{"formula": "Hf2ZnN", "sg": "Cmcm", "xc": "optB86b-vdW", "remark": "doubtful: it includes the strain energy of another functional's geometry", "formation energy [eV/atom]": -1.12}